## TaRu2Al intermetallic (#119)
r2SCAN meta-GGA results
volumetric mass density: 11.61 g/cm^3
mean distance to the closest neighbouring atom: 2.599 Å
lattice parameter a: 3.675 Å
unit-cell parameter c: 8.684 Å
⟨d⟩ from the Al site to its 12 NNs: 2.762 Å

## cesium indium ruthenium hydride CsInRuH6 (#149)
DFT (PBEsol) results
volumetric mass density: 4.601 g/cm^3
mean distance to the closest neighbouring atom: 1.852 Å
lattice parameter a: 4.708 Å
unit-cell parameter c: 6.673 Å
⟨d⟩ from the Cs site to its 6 NNs: 2.751 Å

## MgTe (Fm-3m), +1.5% biaxial strain in the (001) plane
r2SCAN meta-GGA results
volumetric mass density: 4.703 g/cm^3
mean distance to the closest neighbouring atom: 2.947 Å
distance from magnesium to the closest atom in its first coordination shell: 2.947 Å
longest Mg bond length in the first coordination shell: 3.017 Å
(001) out-of-plane strain: -0.856 %
experiment: unstrained MgTe (wurtzite, P63mc): density 3.86 g/cm³ (calculated density)

## Mg3HfZr2Ir3Al3 (#44)
HSE06 hybrid DFT results
volumetric mass density: 9.233 g/cm^3
mean distance to the closest neighbouring atom: 2.763 Å
lattice parameter a: 4.523 Å
unit cell dimension b: 13.57 Å
unit-cell parameter c: 6.397 Å
average distance d_avg from Zr to the 8 nearest atoms: 2.771 Å

## IrPTe (#198)
r2SCAN meta-GGA results
volumetric mass density: 10.45 g/cm^3
mean distance to the closest neighbouring atom: 2.451 Å
lattice parameter a: 6.064 Å
⟨d⟩ from the P site to its 4 NNs: 2.444 Å

## ZrVBi intermetallic (#139)
r2SCAN meta-GGA results
volumetric mass density: 8.901 g/cm^3
mean distance to the closest neighbouring atom: 2.852 Å
lattice parameter a: 4.362 Å
unit-cell parameter c: 13.77 Å
⟨d⟩ from the Bi site to its 9 NNs: 3.017 Å

## ZnSnSbP (#9)
r2SCAN meta-GGA results
volumetric mass density: 5.240 g/cm^3
mean distance to the closest neighbouring atom: 2.487 Å
lattice parameter a: 8.465 Å
unit cell dimension b: 8.471 Å
unit-cell parameter c: 7.298 Å
∠(a, c) of the conventional cell: 125.3 deg

## yttrium platinum palladium silicide Y2Pt3PdSi2 (#156)
r2SCAN meta-GGA results
volumetric mass density: 10.62 g/cm^3
mean distance to the closest neighbouring atom: 2.637 Å
lattice parameter a: 4.237 Å
unit-cell parameter c: 9.311 Å
⟨d⟩ from the Si site to its 6 NNs: 2.548 Å

## CaAgSeBr (#166)
HSE06+D3 results
volumetric mass density: 4.745 g/cm^3
mean distance to the closest neighbouring atom: 2.820 Å
lattice parameter a: 4.306 Å
unit-cell parameter c: 40.12 Å
⟨d⟩ from the Br site to its 3 NNs: 2.910 Å

## Pd2In intermetallic (#227)
r2SCAN meta-GGA results
volumetric mass density: 10.26 g/cm^3
mean distance to the closest neighbouring atom: 2.809 Å
lattice parameter a: 7.514 Å
⟨d⟩ from the Pd site to its 6 NNs: 2.657 Å

## CsSrSb2As2 (#6)
DFT (PBEsol) results
volumetric mass density: 5.318 g/cm^3
mean distance to the closest neighbouring atom: 2.921 Å
lattice parameter a: 4.727 Å
unit cell dimension b: 4.004 Å
unit-cell parameter c: 10.31 Å
∠(a, c) of the conventional cell: 100.9 deg

## Fe3CoB2 (Fmm2)
r2SCAN meta-GGA results
volumetric mass density: 7.631 g/cm^3
mean distance to the closest neighbouring atom: 2.140 Å
lattice parameter a: 4.193 Å
unit cell dimension b: 7.176 Å
unit-cell parameter c: 7.176 Å
⟨d⟩ from the Co site to its 15 NNs: 2.489 Å

## mercury gallium fluoride HgGaF4 (#2)
r2SCAN+D3(BJ) results
volumetric mass density: 6.784 g/cm^3
mean distance to the closest neighbouring atom: 1.931 Å
lattice parameter a: 3.822 Å
unit cell dimension b: 6.128 Å
unit-cell parameter c: 8.004 Å
average distance from the F site to its first coordination shell: 1.993 Å

## rubidium zinc antimonide RbZnSb (#187)
HSE06 hybrid DFT results
volumetric mass density: 4.391 g/cm^3
mean distance to the closest neighbouring atom: 3.053 Å
lattice parameter a: 4.565 Å
unit-cell parameter c: 5.710 Å
⟨d⟩ from the Rb site to its 12 NNs: 3.886 Å

## PdCo8 intermetallic (#139)
r2SCAN meta-GGA results
volumetric mass density: 9.396 g/cm^3
mean distance to the closest neighbouring atom: 2.455 Å
lattice parameter a: 7.587 Å
unit-cell parameter c: 3.549 Å
⟨d⟩ from the Co site to its 12 NNs: 2.518 Å

## GaB4As3Sb2 (#160)
r2SCAN meta-GGA results
volumetric mass density: 5.359 g/cm^3
mean distance to the closest neighbouring atom: 2.157 Å
lattice parameter a: 3.413 Å
unit-cell parameter c: 53.55 Å
⟨d⟩ from the B site to its 4 NNs: 2.126 Å

## ordered AlP0.4Sb0.6 (#44)
r2SCAN meta-GGA results
volumetric mass density: 3.660 g/cm^3
mean distance to the closest neighbouring atom: 2.472 Å
lattice parameter a: 4.162 Å
unit cell dimension b: 20.80 Å
unit-cell parameter c: 5.892 Å
⟨d⟩ from the Al site to its 4 NNs: 2.555 Å

## TaRh2Zn (Fm-3m)
r2SCAN meta-GGA results
volumetric mass density: 12.87 g/cm^3
mean distance to the closest neighbouring atom: 2.666 Å
lattice parameter a: 6.156 Å
⟨d⟩ from the Ta site to its 8 NNs: 2.666 Å

## ZnInGaTe3S (#1)
HSE06 hybrid DFT results
volumetric mass density: 5.233 g/cm^3
mean distance to the closest neighbouring atom: 2.495 Å
lattice parameter a: 5.913 Å
unit cell dimension b: 5.925 Å
unit-cell parameter c: 7.262 Å
average distance d_avg from Te to the 3 nearest atoms: 2.705 Å

## Ag2CdGeSe3S (#8)
r2SCAN meta-GGA results
volumetric mass density: 5.451 g/cm^3
mean distance to the closest neighbouring atom: 2.407 Å
lattice parameter a: 8.174 Å
unit cell dimension b: 8.278 Å
unit-cell parameter c: 7.256 Å
∠(a, c) of the conventional cell: 123.8 deg

## sodium aluminum hydride NaAlH4 (#63)
r2SCAN meta-GGA results
volumetric mass density: 1.141 g/cm^3
mean distance to the closest neighbouring atom: 1.725 Å
lattice parameter a: 7.024 Å
unit cell dimension b: 6.401 Å
unit-cell parameter c: 6.992 Å
⟨d⟩ from the Al site to its 4 NNs: 1.621 Å
experiment: NaAlH4 (tetragonal, I41/a): density 1.28 g/cm³

## L10 CoPd
r2SCAN meta-GGA results
volumetric mass density: 10.46 g/cm^3
mean distance to the closest neighbouring atom: 2.640 Å
lattice parameter a: 2.640 Å
unit-cell parameter c: 3.767 Å
⟨d⟩ from the Co site to its 12 NNs: 2.648 Å

## LuAgOSe (#129)
HSE06 hybrid DFT results
volumetric mass density: 8.778 g/cm^3
mean distance to the closest neighbouring atom: 2.495 Å
lattice parameter a: 3.905 Å
unit-cell parameter c: 9.372 Å
⟨d⟩ from the Lu site to its 4 NNs: 2.221 Å

## titanium cadmium nitride Ti2CdN (#63)
r2SCAN meta-GGA results
volumetric mass density: 6.543 g/cm^3
mean distance to the closest neighbouring atom: 2.216 Å
lattice parameter a: 3.028 Å
unit cell dimension b: 17.45 Å
unit-cell parameter c: 4.267 Å
average distance from the Ti site to its first coordination shell: 2.090 Å